Task: estimate the RPBE//rev-vdW-DF2 result for CHCOH* on Rh(211) (remark: the same calculation in rev-vdW-DF2 missed its lab check on binding energies).
Answer: G$_{ads}$ (harmonic), 10 Pa, 200 °C -1.35 eV, G$_{ads}$ (harmonic), 10 Pa, 300 °C -1.06 eV and G$_{ads}$ (harmonic), 10 Pa, 400 °C -0.78 eV

Q: What does r2SCAN+rVV10//rev-vdW-DF2 give for BH$_{2}$OC(CH$_{3}$)(CHC(CH$_{3}$)(O))/Cu(111) (remark: the same calculation in rev-vdW-DF2 missed its lab check on binding energies)?
A: The G$_{ads}$ (harmonic), 10 Pa, 200 °C is 0.63 eV, the G$_{ads}$ (harmonic), 10 Pa, 300 °C is 0.90 eV and the G$_{ads}$ (harmonic), 10 Pa, 400 °C is 1.16 eV.

Task: estimate the optB88-vdW//rev-vdW-DF2 result for CH3Cl adsorbed on Si/Ti-terminated C54-TiSi2(131) (axes a < b < c) (remark: the same calculation in rev-vdW-DF2 missed its lab check on binding energies).
Answer: G$_{ads}$ (harmonic), 10 Pa, 200 °C 0.13 eV, G$_{ads}$ (harmonic), 10 Pa, 300 °C 0.35 eV and G$_{ads}$ (harmonic), 10 Pa, 400 °C 0.57 eV

Task: estimate the rev-vdW-DF2 result for AlH3 adsorbed on Al/Ni-terminated NiAl(110) (remark: this method missed its lab check on binding energies).
Answer: G$_{ads}$ (harmonic), 10 Pa, 200 °C -0.89 eV, G$_{ads}$ (harmonic), 10 Pa, 300 °C -0.64 eV and G$_{ads}$ (harmonic), 10 Pa, 400 °C -0.40 eV